Simulation summary

We ran HSE06@PBE on trigonal Ge₂As₂Te₅ (P3̄m1, trigonal) (biaxial ε∥ = +2.4%, (0001) plane) (remark: doubtful: the step to a band edge, which was taken from another method's bands, may not hold here) and found that its calculated band gap Eg is 0.4 eV.
When orthorhombic Sn₂GeSi (Pmm2, orthorhombic) is calculated with MACE-MPA-0 (machine-learned potential), the enthalpy of formation is 0.1 eV/atom.